First-principles data

| formula | symmetry | theory | result |
|---|---|---|---|
| C₁₀H₁₂Br₄CoN₂ | No. 2 | r2SCAN+rVV10 | site moments (Co) 2.50 μB |
| Y₂FePt₃Si₄ | No. 115 | DFT (r2SCAN) | nearest neighbours (Fe–Si) 2.42 Å; nearest neighbours (Pt–Si) 2.42 Å; nearest neighbours (Y–Si) 3.13 Å |
| Cs₂FeTiS₄ | No. 70 | hybrid DFT (HSE06) | calculated band gap 2.10 eV |
| Ti4OTe9I4 | C2/c | r2SCAN+rVV10 | electron density of states mass 2.8 m_e; effective density of conduction states at 300 K 1.2e+20 per cm³; distance to the next conduction band 0.07 eV; hole mass 3.7 m_e; hole density of states mass 5.2 m_e; effective density of valence states at 300 K 3e+20 per cm³ |